Calculated properties

MACE-MPA-0 (machine-learned potential) predicts that PdAg₃(112̄0) [P6̄m2, no. 187] (film thickness 5.6 Å) has a surface energy σ of 0.99 J m-2.